When Nb-site Mn (MnNb) in beta-Nb2C in #162 (1 out of 18) is calculated with r2SCAN, the lattice parameter a is 5.405 Å, the lattice constant c is 4.935 Å, the average of the 3 shortest interatomic distances from the doping site is 2.107 Å and the change in average atomic volume is -1.164 %. When Ti-site Cd (CdTi) in AlB2-type TiB2 in #191 (1 out of 8) is calculated with r2SCAN, the lattice parameter a is 3.037 Å, the lattice constant c is 3.319 Å, the average of the 12 shortest interatomic distances from the doping site is 2.477 Å and the change in average atomic volume is 3.799 %. We ran r2SCAN on La3Cu2Zn in #123 and found that its lattice parameter a is 3.684 Å, its lattice constant c is 11.05 Å, its theoretical density is 6.745 g/cc, its average distance from each atom to its closest neighbor is 3.176 Å and its shortest interatomic distance is 3.161 Å. We ran r2SCAN on Y3Co7Si2 in #12 and found that its lattice parameter a is 8.864 Å, its b lattice parameter is 5.118 Å and its lattice constant c is 8.235 Å. We ran PBEsol on TiCrC in P-62m and found that its lattice parameter a is 5.839 Å and its lattice constant c is 3.005 Å. We ran r2SCAN on MgY2Ag in #225 and found that its lattice parameter a is 7.433 Å. We ran PBEsol on Fe12PtPd3 in #229 and found that its lattice parameter a is 7.338 Å. We ran r2SCAN on Ag-site Ni (NiAg) in tetragonal AgInSe2 (1 out of 8) and found that its lattice parameter a is 6.121 Å, its lattice constant c is 11.77 Å, its average of the 4 shortest interatomic distances from the doping site is 2.419 Å and its change in average atomic volume is -1.794 %. We ran r2SCAN on Ga3Al2B3P8 in #16 and found that its lattice parameter a is 5.068 Å, its b lattice parameter is 5.095 Å and its lattice constant c is 10.44 Å. When Sc5HfN4 in #12 is calculated with r2SCAN, the lattice parameter a is 13.91 Å, the b lattice parameter is 3.211 Å, the lattice constant c is 6.457 Å, the theoretical density is 5.437 g/cc, the average distance from each atom to its closest neighbor is 2.220 Å and the ∠(a, c) of the conventional cell is 103.4 °. We ran HSE06 on O-site S (SO) (site 3 of 4) in LiYW2O8 in #13 (doped with 3.12% sulfur) and found that its lattice parameter a is 4.976 Å, its b lattice parameter is 6.047 Å, its lattice constant c is 11.15 Å, its avg. dopant–NN distance is 2.233 Å and its change in average atomic volume is 2.555 %. We ran r2SCAN on Ca3AuIn3Ge2 in #189 and found that its lattice parameter a is 7.378 Å, its lattice constant c is 4.498 Å, its theoretical density is 6.319 g/cc, its average distance from each atom to its closest neighbor is 2.918 Å and its average bond length from Ge to its 9 closest atoms is 3.046 Å.